First-principles data

[DFT-r2SCAN] Co2La4Sn5 (C2/m): bulk modulus = 61 GPa
[r²SCAN+rVV10] As4Ce2PuSr (P2/m): resistivity times mean free path along worst axis = 330 ×10⁻¹⁶ Ω m², spin polarisation of current = 93 %
[DFT-r2SCAN] Ag12Au3Ga (P4/mmm): plasma frequency = 7.14 eV, rms Fermi velocity = 11.3 ×10⁵ m/s, resistivity times mean free path = 11.4 ×10⁻¹⁶ Ω m², lowest plasma frequency = 7.12 eV, highest plasma frequency = 7.19 eV, resistivity times mean free path along best axis = 11.3 ×10⁻¹⁶ Ω m²
[r²SCAN+rVV10] Br2Ca3Cl6Mg (C2/m): nearest neighbours (Mg–Cl) = 2.48 Å, nearest neighbours (Ca–Cl) = 2.72 Å, nearest neighbours (Ca–Br) = 2.84 Å
[DFT-r2SCAN] AsNbRh (Pnma): formation energy = -0.66 eV/atom
[r²SCAN+rVV10] Ba2MgS5Th (Cmc2_1): nearest neighbours (Mg–S) = 2.40 Å, nearest neighbours (Th–S) = 2.78 Å, nearest neighbours (Ba–S) = 3.06 Å
[DFT-r2SCAN] ClLi20P3S23Si3 (Pm): nearest neighbours (P–S) = 2.03 Å, nearest neighbours (Si–S) = 2.08 Å, nearest neighbours (Si–Cl) = 2.27 Å, nearest neighbours (Li–S) = 2.36 Å
[r²SCAN+rVV10] Cl8CuKPu2 (P-1): electron mass (at 10° from [101]) = 9.7 m_e, electron mass (at 20° from a) = 12 m_e
[DFT-r2SCAN] In2LaPt4Y (P-6m2): states at Fermi level with spin-orbit coupling = 0.47 per eV per atom
[r²SCAN+rVV10] RbK3Np2Te6 (C2/m): distance to the next valence band of its spin = 0.04 eV
[DFT-r2SCAN] Ag2CaIn (P6_3/mmc): width of hyperbolic range = 0.00 eV, mean interband ε2 from 800 to 2500 nm = 37
[DFT-HSE06] CaCu3Ga2Sb2O12 (Pn-3): theoretical least direct gap = 3.60 eV, theoretical band gap with spin-orbit coupling = 3.57 eV